## LuPO4 (I41/a)
DFT (PBE) results
magnetic moment: 0.0 μB/atom